DFT results

When a Hf atom (in C4H12HfO4; bonded to 4 O, and to Ge of the surface) of reacted Hf(OMe)4 (inserted into a surface Ge-Si bond) on Si0.5Ge0.5(100)-(2×1), with one H on each dimer atom (coverage 0.82 per nm²) is calculated with r2SCAN ΔSCF on r2SCAN+rVV10 geometries (remark: its lab check passed, but had no case like this; one random arrangement of the alloy; its calibration, in a metal, may not carry over; other products may be lower; less sure for a transition metal in a compound), the Hf 4f7/2 binding energy (referenced to the vacuum level of the adsorbate-free surface, calibrated to one measured line) is 20.82 eV. We ran r2SCAN on rescaled PBEsol geometries on a suspended (110)-oriented film, 1.2 nm in thickness, of CoAl intermetallic (Pm-3m) (6-atomic-layer slab, ordered Cl adsorption on the top side at a coverage of 8.9 × 10¹⁴ atoms/cm²) (remark: this method missed its lab check on elements' work functions) and found that its average work function of the top and bottom surfaces is 4.99 eV.